{"compound": "HfN", "space_group": "Fm-3m", "system": "Ag migration by the vacancy mechanism, on N's site, paired with a vacancy of N", "method": "RPBE on r2SCAN geometries", "remark": "not checked against measurements", "solute–vacancy binding energy (positive = attractive) [eV]": 0.15}
{"compound": "low quartz (silica)", "system": "Li interstitial paired with a Si monovacancy, charge -2, spin 1/2, about C1 symmetry, nucleus: Si with 4 O at 1.61 to 1.62 Å, 4.21 Å from the atom with the most spin", "method": "HSE06 hybrid DFT", "remark": "HSE06, which gave the structure, may spread the hole too far; the isotropic part lacks core polarization", "A_iso(²⁹Si) [MHz]": -3.05, "²⁹Si anisotropic hyperfine parameter b (with A∥ = a + 2b) [MHz]": -0.49}
{"compound": "HfO2:(Ta,N) in the polar Pca2₁ phase, 12.5% cation-site Ta and 6.25% anion-site N", "system": "fully relaxed Hf28Ta4O60N4 supercell, one special quasi-random structure", "method": "r2SCAN+rVV10", "mean Ta charge state from Bader partitioning, positive for electron loss [e]": 2.93, "mean Hf charge state from Bader partitioning, positive for electron loss [e]": 2.72, "mean O charge state from Bader partitioning, positive for electron loss [e]": -1.35, "mean N charge state from Bader partitioning, positive for electron loss [e]": -1.64}
{"compound": "gas-phase reaction MoHCl3(PMe3)2 → MoCl2(PMe3)2 + HCl", "method": "r2SCAN-D4//PBE0-D3(BJ)", "remark": "not checked against measurements; the products need a change of spin", "ΔH‡_298K for a single step [kJ/mol]": 189.9}
{"compound": "the reaction H2O* + O* → 2 OH* on Pt(111)", "method": "harmonic transition-state theory on r2SCAN+rVV10//rev-vdW-DF2", "remark": "the same calculation in rev-vdW-DF2 missed its lab check on barriers", "200 °C forward rate constant per site at unit coverages, log10(k/s⁻¹)": 5.3, "300 °C forward rate constant per site at unit coverages, log10(k/s⁻¹)": 6.4, "400 °C forward rate constant per site at unit coverages, log10(k/s⁻¹)": 7.2}
{"compound": "underdense amorphous InGaZnO4 of density 4.75 g/cm³", "system": "Ga atom (with a share of the trapped electrons; neighbours O at 1.83, 1.93 and 2.04 Å; nearest metal In at 2.81 Å; 1.52 Å from the defect) at an O vacancy (charge 0; the missing O was bonded to 1 In and 2 Ga; nearest metals Ga at 1.5 Å, In at 1.9 Å, Ga at 2.7 Å, Zn at 3.2 Å and Zn at 3.3 Å)", "method": "HSE06 on r2SCAN geometries", "remark": "such values missed their lab check; a learned potential made the glass", "⁷¹Ga quadrupole coupling constant (C_Q) [MHz]": 26.5, "electric field gradient asymmetry parameter": 0.77}
{"compound": "TiO2 in the rutile structure with Ga on 2 of the Ti sites and Cl on 2 of the O sites in 8 formula units", "system": "lowest-energy configuration in the search, zero-stress geometry, symmetry Cm, a ≤ b along the parent rutile axes", "method": "DFT (PBEsol)", "remark": "the same calculation in PBEsol on the r2SCAN+rVV10 structure missed its lab check", "aa component of the electronic dielectric tensor": 5.46, "optical dielectric constant along the b axis": 5.46, "high-frequency dielectric constant along c": 6.58}
{"compound": "In2 cluster on freestanding monolayer MoS2 with one in 16 top S atoms missing", "system": "most stable cluster geometry obtained, surface reaction not included", "method": "HSE06+D3(BJ)//r2SCAN+rVV10", "remark": "the same calculation in r2SCAN+rVV10 missed its lab check; each separated part has a vacancy of its own; the program warned about an electronic state; the flat form isn't level", "energy released per atom when isolated adatoms aggregate into the cluster (positive if exothermic) [eV]": -0.21, "energy to remove one atom from the cluster as an isolated adatom [eV]": -0.41}
{"compound": "titanium (Ti)", "space_group": "P63/mmc", "system": "randomly distributed C interstitials, c = 6.2/100 per lattice site", "method": "r2SCAN on PBEsol geometries", "approximate relative contribution of titanium to the PDOS at EF [%]": 100, "approximate relative contribution of carbon to the PDOS at EF [%]": 0.0}
{"compound": "Ti at the Σ5 (210)/[001] symmetric tilt GB in body-centred cubic Mo", "system": "substituted for the most compressed Mo atom, one solute atom per 0.89 nm² of grain boundary", "method": "r2SCAN meta-GGA", "remark": "this method missed its lab check", "energy of the segregated solute minus that of the solute on a substitutional site in bulk Mo [eV]": 0.26}
{"compound": "the gas-phase dissociation MoCl5(SH) → MoCl5 + SH", "method": "ωB97M-V//ωB97X-D3(BJ)", "remark": "not checked against measurements; far from the other functionals", "energy required to break the bond at T = 0 K [eV]": 0.44}
{"compound": "clean monoclinic HfO2(-111) slab", "system": "C atom (bonded to 2 H, C and Al; C-C 1.54 Å, C-Al 1.98 Å) of intact adsorbed AlEt3, surface coverage 0.76 nm⁻²", "method": "r2SCAN on r2SCAN+rVV10 geometries", "Bader charge on C in the ground state [e]": -0.61, "C Bader charge (core-hole state, incl. hole charge) [e]": -1.29, "core-hole-induced increase in the adsorbate's Bader electron count (overestimates CT)": 0.11}